DFT results

formula & symmetry & theory & formation energy [eV per atom] \\
\hline
Zn4Au3La & P4/mmm & r2SCAN meta-GGA & -0.45 \\
Bi2Ge2O7 & C2/m & r2SCAN meta-GGA & -1.58 \\
Au4BiSb3 & Pm-3m & r2SCAN meta-GGA & 0.00 \\
ScMnLi2Se4 & P2/m & r2SCAN meta-GGA & -1.41 \\
Np2BiTl3O9 & P-3m1 & r²SCAN+U & -2.05 \\
ZnSrOS & Pnma & r2SCAN meta-GGA & -2.04 \\
Sr3CaSb2S & Immm & r²SCAN+rVV10 & -1.53 \\
SrCa2Ag2 & I4/mmm & r2SCAN meta-GGA & -0.18 \\